Computed values

[SCAN+rVV10] Tl2NbO3F (space group I4mm), -1.5% uniaxial strain along [100], other dimensions held: directional harmonic mean hole mass ⟨1/mh*⟩⁻¹ = 1.666 m_0
[PBEsol] La2AgAuO4 (space group P-1), +1% uniaxial strain along [010] (remark: doubtful): directional harmonic mean hole mass ⟨1/mh*⟩⁻¹ = 0.747 m_0
[TASK] Ga₅Al₃Se₅S₃ (space group P3m1), P = 1.5 GPa: directional harmonic mean hole mass ⟨1/mh*⟩⁻¹ = 0.698 m_0
[MS-B86bl] CaNb2Se6 (space group C2/m): directional harmonic mean hole mass ⟨1/mh*⟩⁻¹ = 0.454 m_0
[GLLB-SC] CdBH₅ (space group C2/c), (001) biaxial strain, ε∥ = -1.5%, ε⊥ = 0: directional harmonic mean hole mass ⟨1/mh*⟩⁻¹ = 1.134 m_0
[SCAN] PbAg₂GeO₄ (space group I222), P = 8 GPa: directional harmonic mean hole mass ⟨1/mh*⟩⁻¹ = 0.830 m_0
[rVV10] C10H6B2F4N4 (space group C2/m), at 4 GPa (remark: doubtful): directional harmonic mean hole mass ⟨1/mh*⟩⁻¹ = 4.236 m_0
[BLYP] CsBrF₂ (space group P6₃/mmc): directional harmonic mean hole mass ⟨1/mh*⟩⁻¹ = 4.149 m_0, modulus of rigidity (Hill average) = 2.39 GPa, Young's modulus (Voigt–Reuss–Hill average) = 6.78 GPa, C11 = 17.66 GPa, C12 = 9.76 GPa